Calculated properties

| Crystal | System | Functional | Remark | Result |
|---|---|---|---|---|
| thermal ALD of Ti5Si3 on Si/Ti-terminated Ti5Si3(0001) using TiI4 and then SiH3CH3 | doses: 10 Pa for 2 s then 100 Pa for 10 s, with 5 s purges | a mean-field microkinetic model on optB88-vdW//rev-vdW-DF2 (worse than guessing on published processes) | this model missed its lab check; saturation is unsure, as dense layers rebuild the surface; no growth of Ti5Si3, with solid TiC favoured; that may be false, as this functional puts deposition too far uphill | net Si growth per cycle at 100 °C 0.00 atoms/nm²; net Ti growth per cycle at 100 °C 0.00 atoms/nm² |
| thermal ALD of RhSi on Si-terminated MnP-type RhSi(011) (b < a < c) using Rh(CH2CHCH2)(CO)2 followed by SiH3N(CH3)2 | doses: 10 Pa for 2 s then 100 Pa for 10 s, with 5 s purges | a mean-field microkinetic model on optB88-vdW//rev-vdW-DF2 (worse than guessing on published processes) | this model missed its lab check; growth from the precursor alone may be false; the model has no sink for the precursor's carbon, so any that stays limits growth; no growth of RhSi, with solid C favoured; that may be false, as this functional puts deposition too far uphill | net Si growth per cycle at 100 °C 0.0055 atoms/nm² |
| thermal ALD of TiSi2 on Si-terminated C49-TiSi2(021) (axes a < c < b) from Ti(N(CH3)2)2Cl2, then Si3H8 | doses: 10 Pa for 2 s then 100 Pa for 10 s, with 5 s purges | a mean-field microkinetic model on optB88-vdW//rev-vdW-DF2 (worse than guessing on published processes) | this model missed its lab check; growth from the precursor alone may be false; the model has no sink for the precursor's carbon, so any that stays limits growth; some by-products' volatility is assumed; no growth of TiSi2, with solid Si3N4 favoured; that may be false, as this functional puts deposition too far uphill | net Si growth per cycle at 100 °C 0.00 atoms/nm²; net Ti growth per cycle at 100 °C 0.00 atoms/nm²; net Si growth per cycle at 200 °C 0.0063 atoms/nm²; net Ti growth per cycle at 200 °C 0.00 atoms/nm² |